Computed values

Formula; Symmetry; System; Method; Remark; Result
high-temperature clinoenstatite (MgSiO3); C2/c; -2% uniaxial strain along [010]; PET-OMAD-S (machine-learned potential); -; "strain-induced change in total energy 1.617 meV per atom; σ_uniaxial (tensile > 0) -2.376 GPa"
Pb2SnSeTe2; Imm2; -1.6% biaxial strain in the (010) plane; r2SCAN meta-GGA; -; "strain-induced change in total energy 5.423 meV per atom; avg. in-plane stress (+ = tension) -1.751 GPa"
BaSrHf2O6; P4/mmm, No. 123; under uniaxial strain of +1.2% in the [110] direction; PET-OMat-S (machine-learned potential); -; "strain-induced change in total energy 1.036 meV per atom; σ_uniaxial (tensile > 0) 3.047 GPa"
Ti2Sn2S7Se; -; isolated sheet, uniaxially strained by +0.8% along a shortest lattice vector; DFT (PBEsol); doubtful; strain-induced change in total energy 0.260 meV per atom
InGaN2; P-4m2, No. 115; biaxially strained by +1% in the (001) plane, cell otherwise fixed; DFT (PBEsol); -; "strain-induced change in total energy 2.776 meV per atom; avg. in-plane stress (+ = tension) 3.273 GPa"
Si6GeSn5; P3m1, No. 156; under biaxial strain of -1% in the (0001) plane; DFT (PBE); -; "strain-induced change in total energy 2.510 meV per atom; avg. in-plane stress (+ = tension) -1.465 GPa"
Ru2Cl5Br; Amm2; -3% biaxial strain in the (001) plane; rev-vdW-DF2; doubtful; strain-induced change in total energy 11.01 meV per atom
HfNb2TiC4; C2/m, No. 12; under biaxial strain of +1.2% in the (001) plane; MACE-MPA-0 (machine-learned potential); -; "strain-induced change in total energy 6.234 meV per atom; avg. in-plane stress (+ = tension) 7.167 GPa"
3C-silicon carbide; F-43m, No. 216; under biaxial strain of +1.5% in the (110) plane; r2SCAN meta-GGA; -; "strain-induced change in total energy 8.239 meV per atom; avg. in-plane stress (+ = tension) 8.406 GPa"
MnFePdNi; P4mm, No. 99; shear strain of +3.38% between the [100] and [001] directions; SevenNet-0 (machine-learned potential); -; "strain-induced change in total energy 2.495 meV per atom; shear stress τ 1.859 GPa"
Mg2Cd2I5Cl3; -; isolated sheet, biaxial in-plane strain ε = +1%; MACE-MPA-0 (machine-learned potential); -; "strain-induced change in total energy 0.999 meV per atom; average in-plane stress (tensile positive) 0.320 N/m"
Sc2O3 (scandium oxide); R-3c, No. 167; under uniaxial strain of -3% in the [1-100] direction; rigid-ion Morse (force field); -; "strain-induced change in total energy 8.369 meV per atom; σ_uniaxial (tensile > 0) -7.583 GPa"